Calculations on substitutional Mn on Al sites at the NiAl(110)/TaN(0001) interface (WC-type TaN, Ta-terminated) (substitutional on Al (3.3 Å from the interface plane, one solute per 1.51 nm²), 13:20 commensurate cells, misorientation 16.1°, TaN strains 1.5% and -0.6%) with r2SCAN (remark: not checked against measurements; an idealized interface, with no sites tried inside the TaN) yield a solute binding energy relative to a substitutional site in bulk NiAl, negative if bound of -0.10 eV.
Calculations on interfacial Ti replacing Al in the CSL-matched NiAl(110)/AlN(000-1) interface with N-terminated wurtzite AlN (interfacial solute density of one atom per 0.93 nm², 8:11 surface cells in coincidence at 12.4°, AlN side strained by 3.7% and -2.7%) with RPBE (remark: not checked against measurements; an idealized interface, with no sites tried inside the AlN) yield a solute segregation energy to the energetically preferred site from a substitutional site in bulk NiAl (negative if bound) of -0.68 eV.